Compound, Symmetry, Theory, Average DOS within approximately ±0.2 eV of the Fermi level [states/eV per atom]
IrAl, P3m1, DFT-LDA, 0.600